DFT results

mBJ run on YCl3 (space group Pmmn) finished: onset of strong absorption (10 per μm) = 5.532 eV, reflectance at 589 nm = 7.254 %, refractive index at 589 nm = 1.737, extinction coefficient at 589 nm = 0.000, refractive index at 193 nm = 2.329, extinction coefficient at 193 nm = 0.244
v2-sregTM run on CrSn2O6 (chromium tin oxide) (space group P42/mnm, tetragonal), -2.4% [110] uniaxial strain, lateral dimensions fixed finished: onset of strong absorption (10 per μm) = 1.748 eV, reflectance at 589 nm = 18.16 %, refractive index at 589 nm = 2.338, extinction coefficient at 589 nm = 0.533, refractive index at 193 nm = 1.887, extinction coefficient at 193 nm = 1.191
r2SCAN run on Ga2MgGeO6 (space group R3, rhombohedral) finished: onset of strong absorption (10 per μm) = 5.078 eV, reflectance at 589 nm = 10.08 %, refractive index at 589 nm = 1.930, extinction coefficient at 589 nm = 0.000, refractive index at 193 nm = 2.207, extinction coefficient at 193 nm = 0.304
PBEsol run on InAlPt4Hf4Sb2 (space group I-4, tetragonal) finished: onset of strong absorption (10 per μm) = 1.772 eV, reflectance at 589 nm = 51.10 %, refractive index at 589 nm = 5.673, extinction coefficient at 589 nm = 1.372, refractive index at 193 nm = 2.012, extinction coefficient at 193 nm = 2.708
mTASK run on Al2Ga2ZnMgO8 (space group Imm2, orthorhombic), under biaxial strain of -1.5% in the (001) plane finished: onset of strong absorption (10 per μm) = 6.728 eV, reflectance at 589 nm = 6.241 %, refractive index at 589 nm = 1.666, extinction coefficient at 589 nm = 0.000, refractive index at 193 nm = 1.875, extinction coefficient at 193 nm = 0.117
SCAN run on LaSeH (space group P-6m2, hexagonal) finished: onset of strong absorption (10 per μm) = 3.310 eV, reflectance at 589 nm = 23.93 %, refractive index at 589 nm = 2.915, extinction coefficient at 589 nm = 0.000, refractive index at 193 nm = 2.351, extinction coefficient at 193 nm = 2.418
PBEsol run on Cu2ZnSiTe3S (space group Pc, monoclinic) finished: onset of strong absorption (10 per μm) = 1.914 eV, reflectance at 589 nm = 37.09 %, refractive index at 589 nm = 3.971, extinction coefficient at 589 nm = 0.733, refractive index at 193 nm = 1.558, extinction coefficient at 193 nm = 2.195
r2SCAN run on gurimite (barium orthovanadate), under uniaxial strain of +1% in the [1-100] direction finished: onset of strong absorption (10 per μm) = 4.340 eV, reflectance at 589 nm = 12.88 %, refractive index at 589 nm = 2.119, extinction coefficient at 589 nm = 0.000, refractive index at 193 nm = 2.132, extinction coefficient at 193 nm = 0.916